Compound & Space group & System & Method & Average outward breathing displacement of the defect's nearest neighbours [Å] & Displacement d$_{max}$ of the most displaced host atom [Å] \\
\hline
Y$_{3}$Au$_{2}$ & P4/mbm & neutral V$_{Au}$ center, supercell size: 30 atoms & PBEsol & 0.010 & 0.118 \\